Calculated properties

DFT (PBEsol) predicts that monoclinic Mg5ZnSSe2Te3 in Pm, monoclinic has a CBM effective mass of 0.18 m0.
r2SCAN meta-GGA gives Cs3TeO3F3 in R3 a CBM effective mass of 0.66 m0.
HSE06 hybrid DFT gives NaRb2TlCl6 in R-3 a CBM effective mass of 0.58 m0.
AM05 predicts that CaMgSe2 in R3m has a CBM effective mass of 0.95 m0.
SOGGA predicts that rhombohedral YGaCO in R-3m, rhombohedral has a CBM effective mass of 0.52 m0.
DFT-LDA gives rhombohedral SrCaS2 in R-3m, rhombohedral a CBM effective mass of 0.41 m0.
DFT (PBEsol) predicts that orthorhombic CaZn3SeTeS2 in Pmm2, orthorhombic has a CBM effective mass of 0.18 m0.
DFT-LDA predicts that K3VO4 in Imm2 has a CBM effective mass of 0.68 m0.
PBEsol+SOC predicts that tetragonal KZn4P2As in P4/mmm, tetragonal (remark: doubtful: the gap is so narrow that the bands may be inverted) has a CBM effective mass of 0.21 m0.
MS1 predicts that Mg2Cd3S4Se in Imm2 has a CBM effective mass of 0.21 m0.
HSEsol gives tetragonal Cs2SrMnI2Br4 in I4/mmm, tetragonal a CBM effective mass of 0.51 m0.
DFT (PBEsol) predicts that orthorhombic Sn5PbSiO8 in Imm2, orthorhombic has a CBM effective mass of 0.46 m0.
r2SCAN+D3(BJ) gives orthorhombic Na3TaS2Se2 in Fmm2, orthorhombic a CBM effective mass of 1.54 m0.
r2SCAN meta-GGA predicts that orthorhombic Mg2CdZnTe3Se in Pmm2, orthorhombic has a CBM effective mass of 0.17 m0.
DFT (PBEsol) predicts that Be2Zn4Se2TeS3 in Cm has a CBM effective mass of 0.18 m0.
AK13 predicts that monoclinic SnHf4O9 in C2, monoclinic (remark: doubtful) has a CBM effective mass of 2.37 m0.